Co1 Ni1 Ru2 Si4 Sr4 (I4̄2m, No. 121); PBEsol; enthalpy of formation: -0.6 eV per atom